Calculated properties

Task: estimate the rev-vdW-DF2 result for ε-TaN(10-11), N-terminated, with one top-plane N replaced by Al (structural relaxation displaces aluminum from the site) (remark: metastable, as the impurity lies lower away from the site).
Answer: Al–Ta nearest-neighbour distance 2.84 angstrom